First-principles data

When Na2SiO3 (No. 36) is calculated with HSE06, the calculated Eg^dir is 5.99 eV, the density is 2.62 g/cm³ and the formation energy with respect to competing phases is -46 meV per atom. Experiment gives it a density of 2.61 g/cm³ (orthorhombic, 293 K).
When LuRbO2 (No. 166) is calculated with HSE06, the calculated Eg^dir is 5.12 eV and the density is 7.41 g/cm³. Measurements on LuRbO2 (R-3m) find a density of 7.6 g/cm³.
We ran r2SCAN on NaZnAs (P4/nmm) and found that its calculated Eg^dir is 0.94 eV.
When KAg2TaSe4 (Ama2) is calculated with r2SCAN+rVV10, the calculated Eg^dir is 1.88 eV.
When double perovskite YBa2SbO6 is calculated with HSE06, the calculated Eg^dir is 5.73 eV.
We ran HSE06 on TiNa2F6 (No. 150) and found that its calculated Eg^dir is 7.25 eV.
When GaNaO2 (No. 166) is calculated with HSE06, the calculated Eg^dir is 5.23 eV, the density is 5.06 g/cm³ and the formation energy with respect to competing phases is 50 meV per atom. In experiments on GaNaO2 (β-NaFeO2 type, Pna21), the density is 3.91 g/cm³.
We ran r2SCAN on YCuSe2 (P3m1) and found that its calculated Eg^dir is 1.78 eV.
When Li3LaSb2 (P-3m1) is calculated with r2SCAN, the calculated Eg^dir is 1.02 eV.
We ran HSE06 on TlKO2 (No. 166) and found that its calculated Eg^dir is 2.20 eV.
When BiBa2Br (No. 166) is calculated with HSE06, the calculated Eg^dir is 1.45 eV.
We ran HSE06 on BeZn3Te4 (No. 215) and found that its calculated Eg^dir is 2.81 eV.